{"compound": "MoO3-II", "space_group": "P21/m", "system": "Ho on Mo's site", "method": "r2SCAN+rVV10 with HSE06 band edges", "N_unpaired (excluding 4f, q = +3)": 2, "N_unpaired (excluding 4f, q = +2)": 1, "N_unpaired (excluding 4f, q = +1)": 0.00, "N_unpaired (excluding 4f, q = 0)": 1, "N_unpaired (excluding 4f, q = -1)": 0.00, "N_unpaired (excluding 4f, q = -3)": 0.00}
{"compound": "ScCu2", "space_group": "I4/mmm", "system": "(001) surface, ending in Sc over Cu and, on the other side, ending in Cu over Cu", "method": "DFT-r2SCAN", "γ_avg [J/m2]": 1.85, "azimuthally averaged mean surface stress (tensile > 0) [N/m]": 1.4}